Simulation summary

Crystal  Symmetry  Case  Functional  Remark  Result
ordered Mg0.125Zn0.875Se  F-43m  interstitial Ta atom (Ta_i), ordered alloy  r²SCAN with HSE06 band edges  a lower state may be missing  zero-phonon line (ZPL) for hole capture at q = +1 1.97 eV; reorganization energy for hole capture by the q = +1 defect 0.52 eV; avg. phonon energy (h⁺ capture at q = +1) 18 meV; lower limit of the Huang-Rhys parameter for hole capture at q = +1 28.4; crossing-point barrier for nonradiative multiphonon hole capture by the center in charge state +1 1.00 eV; PL FWHM (300 K, hole capture, initial charge +1) 0.39 eV
Pb2ZrTiO6  R3m  Ir on Ti's site  r²SCAN with HSE06 band edges  -  zero-phonon energy for electron capture at a centre of charge 0 2.07 eV; relaxation energy for electron capture in charge state 0 0.59 eV; average vibrational quantum for electron capture by a centre of charge 0 70 meV; lower limit of the Huang-Rhys parameter for electron capture at q = 0 8.5; classical nonradiative multiphonon (NMP) barrier for electron capture in charge state 0 0.92 eV; PL FWHM (300 K, electron capture, initial charge 0) 0.51 eV
orthorhombic antimony triselenide  Pnma  interstitial N atom (N_i)  r²SCAN+rVV10 with HSE06 band edges  a lower state may be missing  zero-phonon energy for electron capture at a centre of charge +3 0.95 eV
ordered AlSb0.5As0.5  P-4m2  substitutional Cd on the Al site (Cd_Al), ordered alloy  HSE06  not converged with the cell's size; not checked against measurements  zero-phonon energy for electron capture at a centre of charge 0 0.94 eV; relaxation energy for electron capture in charge state 0 0.20 eV; average vibrational quantum for electron capture by a centre of charge 0 34 meV; lower limit of the Huang-Rhys parameter for electron capture at q = 0 6.1; classical nonradiative multiphonon (NMP) barrier for electron capture in charge state 0 0.67 eV; emission peak energy for radiative electron capture in charge state 0 0.74 eV
zirconium orthosilicate (ZrSiO4)  I4_1/amd  substitutional Sr on the Si site (Sr_Si)  r²SCAN with HSE06 band edges + a polaron self-interaction correction  a charge may not be stable  zero-phonon energy for electron capture at a centre of charge -1 3.87 eV; relaxation energy for electron capture in charge state -1 1.63 eV; average vibrational quantum for electron capture by a centre of charge -1 77 meV; classical nonradiative multiphonon (NMP) barrier for electron capture in charge state -1 0.77 eV; PL FWHM (300 K, electron capture, initial charge -1) 0.88 eV
rhombohedral perovskite LAO  -  substitutional Pt on the La site (Pt_La)  HSE06  -  zero-phonon energy for electron capture at a centre of charge 0 2.97 eV; relaxation energy for electron capture in charge state 0 1.29 eV; average vibrational quantum for electron capture by a centre of charge 0 72 meV; lower limit of the Huang-Rhys parameter for electron capture at q = 0 18.0; classical nonradiative multiphonon (NMP) barrier for electron capture in charge state 0 0.55 eV; emission peak energy for radiative electron capture in charge state 0 1.68 eV
ferroelectric LN  -  substitutional Er on the Li site (Er_Li)  r²SCAN with HSE06 band edges + a polaron self-interaction correction  -  zero-phonon line (ZPL) for hole capture at q = +1 4.41 eV; reorganization energy for hole capture by the q = +1 defect 0.67 eV; avg. phonon energy (h⁺ capture at q = +1) 87 meV; lower limit of the Huang-Rhys parameter for hole capture at q = +1 7.7; crossing-point barrier for nonradiative multiphonon hole capture by the center in charge state +1 5.22 eV; PL FWHM (300 K, hole capture, initial charge +1) 0.59 eV
InAl3As4  P-43m  Si on As's site, an ordered alloy  DD-RSH-CAM  not converged with the cell's size; this method missed its lab check on levels  zero-phonon energy for electron capture at a centre of charge 0 1.86 eV; relaxation energy for electron capture in charge state 0 0.28 eV; average vibrational quantum for electron capture by a centre of charge 0 32 meV; lower limit of the Huang-Rhys parameter for electron capture at q = 0 8.9; classical nonradiative multiphonon (NMP) barrier for electron capture in charge state 0 2.19 eV; emission peak energy for radiative electron capture in charge state 0 1.57 eV
zinc-blende cadmium telluride  F-43m  interstitial B atom (B_i)  r²SCAN+rVV10 with HSE06 band edges  a lower state may be missing  zero-phonon energy for electron capture at a centre of charge +3 0.94 eV; relaxation energy for electron capture in charge state +3 0.45 eV; PL FWHM (300 K, electron capture, initial charge +3) 0.36 eV
2H-molybdenum diselenide  -  substitutional Pt on the Mo site (Pt_Mo)  r²SCAN+rVV10 with HSE06 band edges  -  zero-phonon energy for electron capture at a centre of charge 0 0.70 eV; relaxation energy for electron capture in charge state 0 0.15 eV; average vibrational quantum for electron capture by a centre of charge 0 18 meV; lower limit of the Huang-Rhys parameter for electron capture at q = 0 8.2; classical nonradiative multiphonon (NMP) barrier for electron capture in charge state 0 0.52 eV; PL FWHM (300 K, electron capture, initial charge 0) 0.21 eV
fluorite calcium fluoride  -  substitutional Rh on the Ca site (Rh_Ca)  HSE06  -  zero-phonon line (ZPL) for hole capture at q = -1 6.22 eV; reorganization energy for hole capture by the q = -1 defect 1.90 eV; avg. phonon energy (h⁺ capture at q = -1) 41 meV; lower limit of the Huang-Rhys parameter for hole capture at q = -1 46.7; crossing-point barrier for nonradiative multiphonon hole capture by the center in charge state -1 2.46 eV; free-to-bound emission peak (radiative hole capture, initial q = -1) 4.32 eV
Mg3CdTe4  P-43m  Rh on Cd's site, an ordered alloy  r²SCAN+rVV10 with HSE06 band edges  -  zero-phonon line (ZPL) for hole capture at q = -1 1.92 eV; reorganization energy for hole capture by the q = -1 defect 0.30 eV; avg. phonon energy (h⁺ capture at q = -1) 21 meV; lower limit of the Huang-Rhys parameter for hole capture at q = -1 14.6; crossing-point barrier for nonradiative multiphonon hole capture by the center in charge state -1 2.17 eV; PL FWHM (300 K, hole capture, initial charge -1) 0.30 eV
ordered In0.5Al0.5P  P-4m2  substitutional Ba on the In site (Ba_In)  DD-RSH-CAM  a charge may not be stable; this method missed its lab check on levels  zero-phonon energy for electron capture at a centre of charge 0 1.59 eV; relaxation energy for electron capture in charge state 0 0.29 eV; average vibrational quantum for electron capture by a centre of charge 0 26 meV; lower limit of the Huang-Rhys parameter for electron capture at q = 0 11.2; classical nonradiative multiphonon (NMP) barrier for electron capture in charge state 0 1.45 eV; emission peak energy for radiative electron capture in charge state 0 1.30 eV
monoclinic HfO2  P21/c  Br on O's site, on the 4e site with 3 Hf + 1 O neighbours at a mean 2.19 Å  r²SCAN with HSE06 band edges  an unsure finite-size correction; this method missed its lab check on levels  zero-phonon energy for electron capture at a centre of charge +3 4.66 eV; relaxation energy for electron capture in charge state +3 2.53 eV; average vibrational quantum for electron capture by a centre of charge +3 52 meV; lower limit of the Huang-Rhys parameter for electron capture at q = +3 48.5; classical nonradiative multiphonon (NMP) barrier for electron capture in charge state +3 0.45 eV; PL FWHM (300 K, electron capture, initial charge +3) 0.98 eV
zincite (zinc(II) oxide)  -  substitutional Ir on the Zn site (Ir_Zn)  DD-RSH-CAM  -  zero-phonon line (ZPL) for hole capture at q = +1 2.34 eV; reorganization energy for hole capture by the q = +1 defect 1.15 eV; avg. phonon energy (h⁺ capture at q = +1) 62 meV; lower limit of the Huang-Rhys parameter for hole capture at q = +1 18.6; crossing-point barrier for nonradiative multiphonon hole capture by the center in charge state +1 0.31 eV; free-to-bound emission peak (radiative hole capture, initial q = +1) 1.19 eV
MgAl2O4 spinel  Fd-3m  Ru on Mg's site  DD-RSH-CAM  -  zero-phonon line (ZPL) for hole capture at q = 0 4.62 eV; reorganization energy for hole capture by the q = 0 defect 1.05 eV; avg. phonon energy (h⁺ capture at q = 0) 93 meV; lower limit of the Huang-Rhys parameter for hole capture at q = 0 11.3; crossing-point barrier for nonradiative multiphonon hole capture by the center in charge state 0 3.05 eV; free-to-bound emission peak (radiative hole capture, initial q = 0) 3.58 eV
Ga3AlP4  P-43m  interstitial Fe, an ordered alloy  HSE06  a lower state may be missing; this method missed its lab check on levels  zero-phonon energy for electron capture at a centre of charge +2 1.75 eV; relaxation energy for electron capture in charge state +2 0.15 eV; average vibrational quantum for electron capture by a centre of charge +2 34 meV; lower limit of the Huang-Rhys parameter for electron capture at q = +2 4.3; classical nonradiative multiphonon (NMP) barrier for electron capture in charge state +2 4.40 eV; emission peak energy for radiative electron capture in charge state +2 1.61 eV
rhombohedral bismuth(III) selenide  R-3m  substitutional Fe on the Bi site (Fe_Bi)  DD-RSH-CAM  this method missed its lab check on levels  zero-phonon energy for electron capture at a centre of charge 0 0.57 eV; relaxation energy for electron capture in charge state 0 0.31 eV; average vibrational quantum for electron capture by a centre of charge 0 17 meV; lower limit of the Huang-Rhys parameter for electron capture at q = 0 18.0; classical nonradiative multiphonon (NMP) barrier for electron capture in charge state 0 0.05 eV
ordered GeSe0.25S0.75  P-1  substitutional Sb on the Se site (Sb_Se), ordered alloy  HSE06  not checked against measurements  zero-phonon energy for electron capture at a centre of charge 0 1.17 eV; relaxation energy for electron capture in charge state 0 0.27 eV; average vibrational quantum for electron capture by a centre of charge 0 18 meV; lower limit of the Huang-Rhys parameter for electron capture at q = 0 15.0; classical nonradiative multiphonon (NMP) barrier for electron capture in charge state 0 0.74 eV; emission peak energy for radiative electron capture in charge state 0 0.90 eV
cuprite (copper(I) oxide)  -  substitutional Ir on the Cu site (Ir_Cu)  HSE06  -  zero-phonon line (ZPL) for hole capture at q = -1 1.44 eV; reorganization energy for hole capture by the q = -1 defect 0.09 eV; free-to-bound emission peak (radiative hole capture, initial q = -1) 1.34 eV; PL FWHM (300 K, hole capture, initial charge -1) 0.16 eV
ceria (cerium dioxide)  -  interstitial K atom (K_i)  DD-RSH-CAM  a lower state may be missing; this method missed its lab check on levels  zero-phonon line (ZPL) for hole capture at q = 0 3.36 eV; reorganization energy for hole capture by the q = 0 defect 1.02 eV; avg. phonon energy (h⁺ capture at q = 0) 64 meV; lower limit of the Huang-Rhys parameter for hole capture at q = 0 15.8; crossing-point barrier for nonradiative multiphonon hole capture by the center in charge state 0 1.35 eV; free-to-bound emission peak (radiative hole capture, initial q = 0) 2.34 eV
MgZnSe2  P-4m2  interstitial W, an ordered alloy  HSE06  a lower state may be missing; this method missed its lab check on levels  zero-phonon line (ZPL) for hole capture at q = +1 1.84 eV; reorganization energy for hole capture by the q = +1 defect 0.38 eV; avg. phonon energy (h⁺ capture at q = +1) 25 meV; lower limit of the Huang-Rhys parameter for hole capture at q = +1 15.0; crossing-point barrier for nonradiative multiphonon hole capture by the center in charge state +1 1.42 eV; free-to-bound emission peak (radiative hole capture, initial q = +1) 1.46 eV
rhombohedral YOF  R-3m  interstitial Ag  r²SCAN with HSE06 band edges  a lower state may be missing  zero-phonon line (ZPL) for hole capture at q = -1 5.27 eV; reorganization energy for hole capture by the q = -1 defect 1.54 eV; avg. phonon energy (h⁺ capture at q = -1) 43 meV; crossing-point barrier for nonradiative multiphonon hole capture by the center in charge state -1 2.26 eV; PL FWHM (300 K, hole capture, initial charge -1) 0.73 eV
ordered AlSb0.75As0.25  P-43m  substitutional Au on the Al site (Au_Al), ordered alloy  DD-RSH-CAM  -  zero-phonon line (ZPL) for hole capture at q = -2 0.91 eV; reorganization energy for hole capture by the q = -2 defect 0.12 eV; avg. phonon energy (h⁺ capture at q = -2) 27 meV; lower limit of the Huang-Rhys parameter for hole capture at q = -2 4.5; crossing-point barrier for nonradiative multiphonon hole capture by the center in charge state -2 1.28 eV; free-to-bound emission peak (radiative hole capture, initial q = -2) 0.79 eV
ordered Ga0.25Al0.75P  P-43m  substitutional Re on the Ga site (Re_Ga), ordered alloy  DD-RSH-CAM  -  zero-phonon energy for electron capture at a centre of charge +1 1.52 eV; relaxation energy for electron capture in charge state +1 0.12 eV; emission peak energy for radiative electron capture in charge state +1 1.40 eV; PL FWHM (300 K, electron capture, initial charge +1) 0.18 eV
InAl3P4  P-43m  vanadium (V, which isn't a vacancy) on In's site, an ordered alloy  DD-RSH-CAM  this method missed its lab check on levels  zero-phonon line (ZPL) for hole capture at q = -1 1.85 eV; reorganization energy for hole capture by the q = -1 defect 0.24 eV; avg. phonon energy (h⁺ capture at q = -1) 41 meV; lower limit of the Huang-Rhys parameter for hole capture at q = -1 5.8; crossing-point barrier for nonradiative multiphonon hole capture by the center in charge state -1 2.72 eV; free-to-bound emission peak (radiative hole capture, initial q = -1) 1.61 eV
silicon-I  -  substitutional Ca dopant (Ca_Si)  DD-RSH-CAM  a charge may not be stable; not converged with the cell's size  zero-phonon line (ZPL) for hole capture at q = -1 0.59 eV
ordered Ga0.5Al0.5Sb  P-4m2  substitutional Rh on the Al site (Rh_Al), ordered alloy  HSE06  a lower state may be missing  zero-phonon line (ZPL) for hole capture at q = -1 0.63 eV; reorganization energy for hole capture by the q = -1 defect 0.14 eV; avg. phonon energy (h⁺ capture at q = -1) 17 meV; lower limit of the Huang-Rhys parameter for hole capture at q = -1 8.1; crossing-point barrier for nonradiative multiphonon hole capture by the center in charge state -1 0.45 eV; free-to-bound emission peak (radiative hole capture, initial q = -1) 0.49 eV
paratellurite (tellurium dioxide)  -  substitutional Ir on the Te site (Ir_Te)  r²SCAN with HSE06 band edges  -  zero-phonon energy for electron capture at a centre of charge 0 2.29 eV; relaxation energy for electron capture in charge state 0 0.85 eV; average vibrational quantum for electron capture by a centre of charge 0 60 meV; lower limit of the Huang-Rhys parameter for electron capture at q = 0 14.1; classical nonradiative multiphonon (NMP) barrier for electron capture in charge state 0 0.61 eV; PL FWHM (300 K, electron capture, initial charge 0) 0.59 eV
cristobalite-like germanium diselenide  I-42d  interstitial N atom (N_i)  HSE06  a lower state may be missing; this method missed its lab check on levels  zero-phonon line (ZPL) for hole capture at q = -1 1.43 eV; reorganization energy for hole capture by the q = -1 defect 0.89 eV; avg. phonon energy (h⁺ capture at q = -1) 24 meV; crossing-point barrier for nonradiative multiphonon hole capture by the center in charge state -1 0.08 eV; free-to-bound emission peak (radiative hole capture, initial q = -1) 0.53 eV; PL FWHM (300 K, hole capture, initial charge -1) 0.52 eV
ordered Hf0.5Zr0.5O2  P-1  substitutional Pd on the Hf site (Pd_Hf), ordered alloy  DD-RSH-CAM  -  zero-phonon energy for electron capture at a centre of charge -1 3.53 eV; relaxation energy for electron capture in charge state -1 1.93 eV; average vibrational quantum for electron capture by a centre of charge -1 49 meV; classical nonradiative multiphonon (NMP) barrier for electron capture in charge state -1 0.33 eV; emission peak energy for radiative electron capture in charge state -1 1.60 eV; PL FWHM (300 K, electron capture, initial charge -1) 0.84 eV